Calculated properties

[DFT-LDA] Sr2AlNbO6 (#123), (001) in-plane biaxial strain of +1.6%: lattice constant a = 3.951 Å, lattice constant c = 7.622 Å, density = 5.458 g/cm³, mean distance to the nearest neighbour = 2.064 Å, shortest distance from Nb to its first shell of neighbours = 1.927 Å, longest distance from Nb to its first shell of neighbours = 1.976 Å
[GGA-PBEsol] MoVN2 (#123) (remark: doubtful): spin polarisation near the Fermi level = 8.37 %, largest spin moment on one atom = 0.271 μB
[GGA-PBE] ReNi2Zn (#47): lowest optical phonon at the zone centre (negative if imaginary) = 93.18 cm⁻¹
[GGA-PBE] TiVO3 (R3c), +2% biaxial strain in the (10-10) plane: largest spin moment on one atom = 1.841 μB, energy relative to the unstrained cell = 7.587 meV/atom, mean in-plane stress, positive in tension = 6.111 GPa
[GGA-PBEsol] baddeleyite-type TiO2 (#14): energy relative to the P42/nmc structure = -91.70 meV/atom
[HSE06@PBE] Te3Cl2 (#14): theoretical band gap = 1.86 eV [measured: optical gap = 1.3 eV (powder, diffuse reflectance)]
[revPBE] WZ InAs, (0001) in-plane biaxial strain of -1.5%: lowest optical phonon at the zone centre (negative if imaginary) = 39.86 cm⁻¹
[GGA-PBEsol] GaY3N4 (#156): theoretical smallest direct gap = 1.254 eV
[GFN1-xTB (tight binding)] SnSi11 (#146): hole mass (harmonic mean over directions) = 0.332 m_e, shear modulus (Hill average) = 42.07 GPa, Young's modulus (Hill average) = 108.0 GPa, elastic constant C11 = 146.2 GPa, elastic constant C12 = 55.33 GPa
[PW91] Mn6IrFeN2 (#225): density of states within about 0.2 eV of the Fermi level = 1.195 states/eV per atom, spin polarisation near the Fermi level = 12.20 %, largest spin moment on one atom = 2.935 μB
[r²SCAN] wurtzite AlP, +2% biaxial strain parallel to (0001), zero out-of-plane strain: lowest optical phonon at the zone centre (negative if imaginary) = 117.8 cm⁻¹
[GGA-PBE] La2YAlO6 (P4/mmm): volume = 13.7 Å³ per atom